First-principles data

hybrid DFT (HSE06) gives a trivalent germanium center back-bonded to three silicon atoms near the SiO2/Si0.75Ge0.25(001) interface (relaxed Si0.75Ge0.25) (0.5 Å into the Si0.75Ge0.25 from interface 2, total charge 0, reaction: Ge• + NH3 → Ge-NH2 + H) (remark: one path at one site in one model; the bonds that change differ from those named; the released atom ends up bonded, not free; an end point may not be fully relaxed; not checked against measurements) a transition-state energy, E_TS, with the bare neutral dangling bond and NH3 in the gas phase as the energy zero of 1.82 eV.
LC-ωPBE gives a dangling bond of Ge3≡Ge• type near the Ge(001)/SiO2 interface (0.7 Å into the Ge from interface 1, total charge 0, reaction: Ge• + NH3 → Ge-NH2 + H) (remark: one path at one site in one model; the bonds that change differ from those named; the released atom ends up bonded, not free; more than one step, with one saddle converged; not checked against measurements) a transition-state energy, E_TS, with the bare neutral dangling bond and NH3 in the gas phase as the energy zero of 1.89 eV.